When Sc2ZrNi4Ge4 (Immm, #71) is calculated with DFT (r2SCAN), the electron occupation of the 3d subshell per scandium atom is 1.9, the occupied Sc 3d band center relative to the Fermi level is -2.29 eV, the electron occupation of the 4d subshell per zirconium atom is 3.2, the occupied Zr 4d band center relative to the Fermi level is -2.38 eV, the electron occupation of the 3d subshell per nickel atom is 8.9 and the occupied Ni 3d band center relative to the Fermi level is -2.09 eV.
When CrOSe (C2/m, #12) is calculated with DFT (r2SCAN), the electron occupation of the 3d subshell per chromium atom is 4.3, the occupied Cr 3d band center relative to the valence band maximum is -2.34 eV, the electron occupation of the 2p subshell per oxygen atom is 5.0, the occupied O 2p band center relative to the valence band maximum is -4.63 eV, the electron occupation of the 4p subshell per selenium atom is 4.2 and the occupied Se 4p band center relative to the valence band maximum is -2.96 eV.
When TiTaNiAu (P4mm, #99) is calculated with DFT (r2SCAN), the electron occupation of the 5d subshell per gold atom is 9.5 and the occupied Au 5d band center relative to the Fermi level is -5.50 eV.
When La2Au4Ga3Sb (P-4m2, #115) is calculated with DFT (r2SCAN), the electron occupation of the 5p subshell per antimony atom is 3.4 and the occupied Sb 5p band center relative to the Fermi level is -3.86 eV.